Rb2H2Te in C2/c, #15 was studied in r2SCAN meta-GGA, where its ΔH_f equals -0.74 eV atom⁻¹.